At the PBEsol at r2SCAN's lattice level, C on As's site next to interstitial H in cubic BAs [F-43m] (charge -1, C3v symmetry) (remark: further local modes may be missing) shows a H–B bond length at the defect (64-site supercell, single k-point) of 1.276 Å and a mean bond length d_C–B from the defect C to its 3 nearest B atoms (64-atom host supercell, 1×1×1 k-mesh) of 1.642 Å.

At the HSE06 level, a Sr(Bi) center in BiSbTe3 [P2/m] (an ordered alloy) (remark: this method missed its lab check) shows an upper limit of the stable charge-state range of 0.00 e and a lowest stable charge state q of -1 e.